Computed values

DFT-r2SCAN run on Cr₂TiS₄ [C2/m, #12] finished: elastic stiffness constant C46 = 5.0 GPa